Computed values

Al2PSb (#160), biaxially strained by +2.4% in the (0001) plane by PBEsol on HSE06 bands with spin–orbit coupling (remark: doubtful) → out-of-plane component of the electron mobility μn under in-plane strain (300 K) 1247 cm²/Vs, hole mobility μh normal to the plane of strain at 300 K 128.1 cm²/Vs
fluorite-type lanthanum dihydride (#225) by PBEsol → EPC constant λ 0.194, electron MFP at 300 K 10.78 nm